compound, symmetry, method, result
half-Heusler ScNiSb, No. 216, DFT (r2SCAN), high-frequency edge of the phonon DOS 269 cm⁻¹; highest zone-center longitudinal optical phonon frequency 265 cm⁻¹; DOS-weighted average phonon frequency ωav 184 cm⁻¹; Debye temperature ΘD based on the mean phonon frequency ⟨ω⟩ 353 K; maximum phonon gap width Δω_max 22 cm⁻¹; zero-point vibrational energy 34.3 meV atom⁻¹
Ba₄TiSb₄, No. 137, r²SCAN+rVV10 and r²SCAN, Raman shift of the strongest line 101 cm⁻¹; integrated intensity of the strongest Raman line as a percentage of the total 28; Raman efficiency (strongest line) 3000 ×10⁻⁹ per cm per sr; sum of the scattering efficiencies of all Raman lines 11000 ×10⁻⁹ per cm per sr; average high-frequency dielectric constant ε∞ 9.09